{"formula": "NbMo2O6", "sg": "P4_2/mnm", "xc": "OFR2", "remark": "doubtful: it includes the strain energy of another functional's geometry", "formation energy [eV per atom]": -2.21}
{"formula": "MgGaAlS3Se", "sg": "Cm", "xc": "SCAN", "remark": "doubtful: it includes the strain energy of another functional's geometry", "formation energy [eV per atom]": -1.16}
{"formula": "Fe4Rh", "sg": "I4/m", "xc": "PET-OMat-S (machine-learned potential)", "formation energy [eV per atom]": -0.02}
{"formula": "ordered In0.625Ga0.375Te", "sg": "Pm", "xc": "PBEsol", "formation energy [eV per atom]": -0.24}
{"formula": "Re2GaC", "sg": "P-6m2", "xc": "r2SCAN-L", "remark": "doubtful: it includes the strain energy of another functional's geometry", "formation energy [eV per atom]": 0.17}
{"formula": "HgZn4S2Se3", "sg": "R3m", "xc": "SevenNet-l3i5 (machine-learned potential)", "formation energy [eV per atom]": -0.61}
{"formula": "La2Pt5Si2", "sg": "P4/mmm", "xc": "vdW-DF3-opt2", "formation energy [eV per atom]": -1.02}
{"formula": "Ti3Co4", "sg": "I4/mmm", "xc": "PBEsol", "formation energy [eV per atom]": -0.18}
{"formula": "Be2Ag4SiGeS8", "sg": "Amm2", "xc": "LAK", "remark": "doubtful: it includes the strain energy of another functional's geometry", "formation energy [eV per atom]": -0.60}
{"formula": "Zr2Mo2C3N", "sg": "R-3m", "xc": "HSE06", "remark": "doubtful: it includes the strain energy of another functional's geometry", "formation energy [eV per atom]": -0.47}
{"formula": "Mo2Ru7Co", "sg": "P3m1", "xc": "PBEsol", "formation energy [eV per atom]": 0.06}
{"formula": "CaAlBr6", "sg": "Fm-3m", "xc": "MACE-MPA-0 (machine-learned potential)", "formation energy [eV per atom]": -1.28}